Calculated properties

Task: estimate the PBEsol on HSE06 geometries result for zinc on the silicon site in 3C-silicon carbide (3C polytype, 0 charge state, S = 1, approximately C_3v symmetry).
Answer: net spin on all the C atoms 1.69 electrons, net spin on all the Si atoms 0.16 electrons and net spin on all the Zn atoms 0.15 electrons

Task: estimate the r2SCAN on HSE06 geometries result for substitutional iron in cubic carbon (C) (Fd-3m, #227) (+1 charge state, electron spin 1/2, approximately tetragonal (D2d) center).
Answer: net spin on all the C atoms -0.08 electrons and net spin on all the Fe atoms 1.08 electrons